DFT results

* Hg3AsS4Cl [P63mc]: vdW-DF3-opt2 formation energy -0.3 eV per atom
* defect chalcopyrite ZnGa2S4: AM05 volume per atom 21 Å³ per atom